DFT results

| formula | symmetry | theory | bulk modulus [GPa] |
|---|---|---|---|
| MgSn3Te4 | P4/mmm | r2SCAN+rVV10 | 47 |